Q: What does PBE+D3(BJ) give for BiSb5Te5Se (space group P3m1, No. 156)?
A: The volume per atom is 30.7 Å³/atom.

Q: What does PBEsol give for a (010) slab of ordered Ge0.5Si0.5O2 (space group P21/c, No. 14) (8.6 Å film)?
A: The E_vac − E_CBM is 5.43 eV.

Q: What does PBE+D3 give for CdHgZnS3 (space group Cm, No. 8)?
A: The hole effective mass mh* harmonically averaged over directions is 0.240 m₀.

Q: What does LDA give for a (010) slab of FeB-type YPt (9.0 Å film) (remark: doubtful: it includes the strain energy of another functional's geometry)?
A: The E_surf is 1.62 J/m².